formula & system & theory & remark & ¹⁷O quadrupolar coupling constant C_Q [MHz] \\
\hline
amorphous InGaZnO4 (cooled at 3 K/ps) & O atom (bonded to 3 In and 1 Zn at 2.01 to 2.18 Å), defect-free, quenched sample 1 & LAK on r2SCAN geometries & such values missed their lab check; a learned potential made the glass & -2.20 \\